Simulation summary

Within r2SCAN+D3(BJ), As incorporated on the S sublattice in ZnMgS$_{2}$ (space group P$\bar{4}$m2, #115) (1 in 16) is found to have a net magnetic moment of the simulation cell (spin only) of 1 μ_B and a maximum local spin moment of 0.376 μ_B.
Within PET-MAD-S 1.6 (machine-learned potential), a neutral Cu vacancy (site 1 of 5) in Cu14ZnIn (space group P4/mmm) (32-atom cell, from the pure elements) is found to have a formation enthalpy of 1.16 eV.